We ran TASK on FeCuI4 (space group I-4) (remark: not the ground state) and found that its largest spin moment on one atom is 3.831 μB.